| Compound | Space group | Method | Result |
|---|---|---|---|
| AlB2-type CrB2 | - | PBEsol+DMFT | maximum long-time d-shell magnetic moment in the paramagnetic phase 1.044 Bohr magnetons; largest instantaneous d-electron local moment 2.142 Bohr magnetons; quasi-particle mass in units of the bare band mass 2.538 |
| Rb2PdBrCl2I | Amm2 | PBEsol+DMFT | maximum long-time d-shell magnetic moment in the paramagnetic phase 0.003 Bohr magnetons; largest instantaneous d-electron local moment 0.798 Bohr magnetons |
| Mn2NiAl3 | P4/mmm | PBEsol+DMFT | maximum long-time d-shell magnetic moment in the paramagnetic phase 2.491 Bohr magnetons; largest instantaneous d-electron local moment 2.922 Bohr magnetons |
| BaYMn4P4 | P4/mmm | PBEsol+DMFT | maximum long-time d-shell magnetic moment in the paramagnetic phase 1.181 Bohr magnetons; largest instantaneous d-electron local moment 2.211 Bohr magnetons; quasi-particle mass in units of the bare band mass 2.648 |
| Fe3Pd8 | C2/m | PBEsol+DMFT | maximum long-time d-shell magnetic moment in the paramagnetic phase 2.988 Bohr magnetons; largest instantaneous d-electron local moment 3.089 Bohr magnetons |
| TiGe | P2_13 | PBEsol+DMFT | maximum long-time d-shell magnetic moment in the paramagnetic phase 0.195 Bohr magnetons; largest instantaneous d-electron local moment 1.642 Bohr magnetons; quasi-particle mass in units of the bare band mass 1.181 |
| RuIrCo6 | Pmm2 | PBEsol+DMFT | maximum long-time d-shell magnetic moment in the paramagnetic phase 0.765 Bohr magnetons; largest instantaneous d-electron local moment 1.627 Bohr magnetons; quasi-particle mass in units of the bare band mass 1.987 |
| RhCu2Al3 | P-3m1 | PBEsol+DMFT | maximum long-time d-shell magnetic moment in the paramagnetic phase 0.000 Bohr magnetons; largest instantaneous d-electron local moment 1.062 Bohr magnetons; quasi-particle mass in units of the bare band mass 1.019 |